Calculated properties

Calculations on the (Ca$_\text{Al}$–H$_\text{i}$) defect complex in AlN (aluminum nitride) (charge 0, atom: Ca with 5 N at 2.19 to 2.94 Å, part of the defect) with r2SCAN ΔSCF (remark: such values missed their lab check, which had only other elements) yield a Ca 2p core-level binding energy shift relative to substitutional Ca on the Al site in charge state -1 of 1.13 eV, an initial-state Ca 2p binding-energy shift with respect to the Ca_Al defect with charge -1 of 1.12 eV and a final-state relaxation contribution to the Ca 2p BE shift (reference: Ca on the Al sublattice at charge -1) of 0.01 eV.